Computed values

the reaction CH3N(C)CH* → CH3NCH* + C* on Rh(111) | RPBE//rev-vdW-DF2 (remark: not checked against measurements) | reaction energy E_rxn, non-interacting separate adsorbates -0.26 eV